First-principles data

Calculations on ordered Ta₀.₅Nb₀.₅Bi [Imm2] with PBEsol (remark: doubtful) yield a G_VRH of 45.28 GPa, an isotropic Young's modulus in the Voigt–Reuss–Hill (VRH) scheme of 121.2 GPa, a Poisson's ratio (Voigt–Reuss–Hill average) of 0.338, a polycrystalline longitudinal sound velocity of 3.799 km s⁻¹, a shear sound speed (polycrystalline) of 1.877 km s⁻¹ and a Debye characteristic temperature from elastic data of 222.7 K.
With MACE-MPA-0 (machine-learned potential), we obtain for CrMoN₂ [P-3m1] a G_VRH of 191.5 GPa, an isotropic Young's modulus in the Voigt–Reuss–Hill (VRH) scheme of 497.2 GPa, a C11 of 628.1 GPa, a C12 of 268.4 GPa, a C13 of 291.7 GPa and a C33 of 755.3 GPa.
Calculations on ZrNb5CN5 [P3m1] with PET-OMat-S (machine-learned potential) yield a G_VRH of 155.0 GPa, an isotropic Young's modulus in the Voigt–Reuss–Hill (VRH) scheme of 396.2 GPa, a C11 of 512.8 GPa, a C12 of 198.1 GPa, a C13 of 172.3 GPa and a C33 of 563.3 GPa.
Calculations on KYS2 [R-3m] with PET-MAD-S 1.6 (machine-learned potential) yield a G_VRH of 31.39 GPa, an isotropic Young's modulus in the Voigt–Reuss–Hill (VRH) scheme of 76.79 GPa, a C11 of 98.08 GPa, a C12 of 23.56 GPa, a C13 of 24.72 GPa and a C33 of 76.44 GPa.
With MACE-MPA-0 (machine-learned potential), we obtain for Ti2Ta2Ru5Al [Amm2] a G_VRH of 94.23 GPa, an isotropic Young's modulus in the Voigt–Reuss–Hill (VRH) scheme of 250.6 GPa, a Poisson's ratio (Voigt–Reuss–Hill average) of 0.330, a polycrystalline longitudinal sound velocity of 5.793 km s⁻¹, a shear sound speed (polycrystalline) of 2.920 km s⁻¹ and a Debye characteristic temperature from elastic data of 396.4 K.
Calculations on K2FCl [P4/mmm] with PET-MAD-S 1.6 (machine-learned potential) yield a G_VRH of 13.60 GPa, an isotropic Young's modulus in the Voigt–Reuss–Hill (VRH) scheme of 34.25 GPa, a C11 of 41.19 GPa, a C12 of 21.93 GPa, a C13 of 7.98 GPa and a C33 of 55.27 GPa.
Calculations on SrCd₂Ag [P4/mmm] with PET-OMat-S (machine-learned potential) yield a G_VRH of 17.77 GPa, an isotropic Young's modulus in the Voigt–Reuss–Hill (VRH) scheme of 44.61 GPa, a C11 of 43.13 GPa, a C12 of 22.57 GPa, a C13 of 21.63 GPa and a C33 of 57.32 GPa.
With MACE-MPA-0 (machine-learned potential), we obtain for Ru2MnSn [Fm-3m] (remark: not the ground state) a G_VRH of 95.68 GPa, an isotropic Young's modulus in the Voigt–Reuss–Hill (VRH) scheme of 248.5 GPa, a C11 of 304.7 GPa, a C12 of 156.1 GPa, a C44 of 113.3 GPa and a Poisson's ratio (Voigt–Reuss–Hill average) of 0.299.
With PBEsol, we obtain for magnesium germanium nitride (MgGeN₂) [P3m1] a G_VRH of 71.83 GPa, an isotropic Young's modulus in the Voigt–Reuss–Hill (VRH) scheme of 183.8 GPa, a C11 of 251.4 GPa, a C12 of 97.85 GPa and a C13 of 68.17 GPa.
Calculations on ZrSnS2Se2 [Pm] with LDA (remark: doubtful) yield a G_VRH of 18.54 GPa, an isotropic Young's modulus in the Voigt–Reuss–Hill (VRH) scheme of 47.12 GPa and a Poisson's ratio (Voigt–Reuss–Hill average) of 0.270.
Calculations on WSSe [P-3m1] with LDA yield a G_VRH of 51.67 GPa, an isotropic Young's modulus in the Voigt–Reuss–Hill (VRH) scheme of 123.5 GPa, a C11 of 242.9 GPa, a C12 of 52.16 GPa and a C13 of 16.09 GPa.
With MACE-MPA-0 (machine-learned potential), we obtain for Hf4TiC5 [Immm] a G_VRH of 196.6 GPa, an isotropic Young's modulus in the Voigt–Reuss–Hill (VRH) scheme of 474.5 GPa, a Poisson's ratio (Voigt–Reuss–Hill average) of 0.207, a polycrystalline longitudinal sound velocity of 6.893 km s⁻¹, a shear sound speed (polycrystalline) of 4.191 km s⁻¹ and a Debye characteristic temperature from elastic data of 598.9 K.
Calculations on Ti2PtNiGe2 [P-4m2] with SevenNet-l3i5+D3(BJ) (machine-learned potential) yield a G_VRH of 49.40 GPa, an isotropic Young's modulus in the Voigt–Reuss–Hill (VRH) scheme of 135.2 GPa, a C11 of 231.7 GPa, a C12 of 123.2 GPa, a C13 of 148.3 GPa and a C33 of 235.4 GPa.
Calculations on ordered Zr₀.₂₅Ti₀.₇₅Si [Pmc2₁] (Pmc21 ordering, 40% unlike pairs) with SevenNet-l3i5 (machine-learned potential) yield a G_VRH of 80.20 GPa, an isotropic Young's modulus in the Voigt–Reuss–Hill (VRH) scheme of 203.8 GPa, a largest normal-mode wavenumber at the simulation cell's Brillouin-zone center of 430.5 cm-1, a ΔE relative to the P21/m configuration of -4.967 meV/atom, a Poisson's ratio (Voigt–Reuss–Hill average) of 0.270 and a polycrystalline longitudinal sound velocity of 7.453 km s⁻¹.
With PBEsol, we obtain for Pb2SSe [R-3m] a G_VRH of 31.42 GPa, an isotropic Young's modulus in the Voigt–Reuss–Hill (VRH) scheme of 79.57 GPa, a C11 of 96.72 GPa, a C12 of 29.38 GPa and a C13 of 44.20 GPa.
Calculations on Na₂NiF₆ [Fm-3m] with CHGNet 0.3.0 (machine-learned potential) yield a G_VRH of 12.99 GPa, an isotropic Young's modulus in the Voigt–Reuss–Hill (VRH) scheme of 34.91 GPa, a C11 of 53.24 GPa, a C12 of 29.27 GPa, a C44 of 13.70 GPa and a Poisson's ratio (Voigt–Reuss–Hill average) of 0.344.
Calculations on rocksalt SmO with PET-OMat-S (machine-learned potential) yield a G_VRH of 80.23 GPa, an isotropic Young's modulus in the Voigt–Reuss–Hill (VRH) scheme of 203.3 GPa, a C11 of 302.3 GPa, a C12 of 67.23 GPa and a C44 of 61.86 GPa.
Calculations on InGaP2 [P3m1] with SevenNet-l3i5 (machine-learned potential) yield a G_VRH of 34.59 GPa, an isotropic Young's modulus in the Voigt–Reuss–Hill (VRH) scheme of 86.95 GPa, a C11 of 104.8 GPa, a C12 of 34.18 GPa, a C13 of 33.61 GPa and a C33 of 125.9 GPa.
With SevenNet-l3i5 (machine-learned potential), we obtain for HfMoSi₂ [Pmm2] (remark: doubtful: it relaxed to a cell whose proportions differ from the given one's by over 8%) a G_VRH of 61.95 GPa, an isotropic Young's modulus in the Voigt–Reuss–Hill (VRH) scheme of 162.3 GPa, a Poisson's ratio (Voigt–Reuss–Hill average) of 0.310, a polycrystalline longitudinal sound velocity of 5.191 km s⁻¹, a shear sound speed (polycrystalline) of 2.724 km s⁻¹ and a Debye characteristic temperature from elastic data of 356.7 K.
With r2SCAN+D4, we obtain for gallium antimonide (GaSb) (lattice fixed to that of GaBi) a G_VRH of 29.59 GPa, an isotropic Young's modulus in the Voigt–Reuss–Hill (VRH) scheme of 67.82 GPa, a C11 of 61.54 GPa, a C12 of 17.12 GPa, a C44 of 35.86 GPa and a Poisson's ratio (Voigt–Reuss–Hill average) of 0.146. When unstrained GaSb (F-43m) is measured, the C11 is 88.87 GPa (single crystal, 293 K, ultrasonic). When unstrained GaSb (cubic, F-43m) is measured, the Young's modulus is 76 GPa (298 K) and the C12 is 40.33 GPa (single crystal, 298 K). When unstrained GaSb (zinc blende, F-43m) is measured, the C44 is 43.22 GPa (single crystal, 296 K, ultrasound). When unstrained GaSb (zincblende, F-43m) is measured, the shear modulus is 35.4 GPa (isotropic polycrystal average) and the Poisson's ratio is 0.31.
Calculations on ordered InTe₀.₃₇₅Se₀.₃₇₅S₀.₂₅ [Pm] with SevenNet-l3i5+D3(BJ) (machine-learned potential) yield a G_VRH of 10.24 GPa, an isotropic Young's modulus in the Voigt–Reuss–Hill (VRH) scheme of 27.00 GPa and a Poisson's ratio (Voigt–Reuss–Hill average) of 0.319.
With rigid-ion Morse (force field), we obtain for ordered SrZr₀.₅Ti₀.₅O₃ [P4/mcc] a G_VRH of 94.85 GPa, an isotropic Young's modulus in the Voigt–Reuss–Hill (VRH) scheme of 238.1 GPa, a largest normal-mode wavenumber at the simulation cell's Brillouin-zone center of 955.4 cm-1, a ΔE relative to the I4/m configuration of 9.116 meV/atom, a Poisson's ratio (Voigt–Reuss–Hill average) of 0.255 and a polycrystalline longitudinal sound velocity of 7.462 km s⁻¹.
With PET-OMat-S (machine-learned potential), we obtain for NbMoN₂ [P3m1] a G_VRH of 24.30 GPa, an isotropic Young's modulus in the Voigt–Reuss–Hill (VRH) scheme of 70.51 GPa, a C11 of 245.3 GPa, a C12 of 210.8 GPa, a C13 of 212.5 GPa and a C33 of 479.4 GPa.
With PET-MAD-S 1.6 (machine-learned potential), we obtain for TaGeC₂ [P6₃mc] a G_VRH of 96.15 GPa, an isotropic Young's modulus in the Voigt–Reuss–Hill (VRH) scheme of 243.4 GPa, a C11 of 330.1 GPa, a C12 of 84.83 GPa, a C13 of 90.42 GPa and a C33 of 368.5 GPa.
With PET-OMAD-S (machine-learned potential), we obtain for ordered Si₀.₅Ge₀.₅ [P-3m1] a G_VRH of 46.51 GPa, an isotropic Young's modulus in the Voigt–Reuss–Hill (VRH) scheme of 115.9 GPa, a C11 of 142.9 GPa, a C12 of 49.41 GPa, a C13 of 33.57 GPa and a C33 of 165.6 GPa.
Calculations on indium nitride (InN) [P6₃/mmc] with GFN1-xTB (tight binding) yield a G_VRH of 26.27 GPa, an isotropic Young's modulus in the Voigt–Reuss–Hill (VRH) scheme of 72.74 GPa, an E − E_WZ of 363.2 meV/atom and a Poisson's ratio (Voigt–Reuss–Hill average) of 0.385.
With PET-OMAD-S (machine-learned potential), we obtain for GeSn₂SSe₂ [P3m1] a G_VRH of 19.82 GPa, an isotropic Young's modulus in the Voigt–Reuss–Hill (VRH) scheme of 51.58 GPa, a C11 of 79.62 GPa, a C12 of 24.95 GPa, a C13 of 34.15 GPa and a C33 of 49.54 GPa.
With EAM (force field), we obtain for ordered W₀.₂₅Mo₀.₇₅ [P2/m] a G_VRH of 132.5 GPa, an isotropic Young's modulus in the Voigt–Reuss–Hill (VRH) scheme of 344.9 GPa, a Poisson's ratio (Voigt–Reuss–Hill average) of 0.301, a polycrystalline longitudinal sound velocity of 6.118 km s⁻¹, a shear sound speed (polycrystalline) of 3.265 km s⁻¹ and a Debye characteristic temperature from elastic data of 433.2 K.
With MACE-MPA-0 (machine-learned potential), we obtain for Sr₂ZrRuO₆ [P4/mmm] a G_VRH of 74.10 GPa, an isotropic Young's modulus in the Voigt–Reuss–Hill (VRH) scheme of 191.9 GPa, a Poisson's ratio (Voigt–Reuss–Hill average) of 0.295, a polycrystalline longitudinal sound velocity of 6.757 km s⁻¹, a shear sound speed (polycrystalline) of 3.643 km s⁻¹ and a Debye characteristic temperature from elastic data of 504.9 K.
Calculations on RbLiCuBr₄ [I-4m2] with PET-OMat-S (machine-learned potential) yield a G_VRH of 5.44 GPa, an isotropic Young's modulus in the Voigt–Reuss–Hill (VRH) scheme of 14.23 GPa, a C11 of 34.31 GPa, a C12 of 21.81 GPa, a C13 of 4.25 GPa and a C33 of 10.34 GPa.
With SevenNet-0 (machine-learned potential), we obtain for Sc₆InN₇ [R-3m] a G_VRH of 91.81 GPa, an isotropic Young's modulus in the Voigt–Reuss–Hill (VRH) scheme of 234.3 GPa, a C11 of 312.0 GPa, a C12 of 117.9 GPa, a C13 of 101.6 GPa and a C33 of 303.8 GPa.
With EAM (force field), we obtain for alpha-iron (initial space group Fmmm, No. 69) a G_VRH of 80.08 GPa, an isotropic Young's modulus in the Voigt–Reuss–Hill (VRH) scheme of 209.0 GPa, a C11 of 241.2 GPa, a C12 of 147.2 GPa, a C44 of 114.4 GPa and a structural energy difference ΔE relative to the bcc phase of 0.00 meV/atom. Measurements on Fe (Im-3m) find a shear modulus of 81.6 GPa (293 K), a Young's modulus of 197 GPa (bcc), a C11 of 230 GPa (α, single crystal, 298 K), a C12 of 141 GPa (α, bcc, single crystal, 298 K) and a C44 of 116 GPa (bcc, 250 K).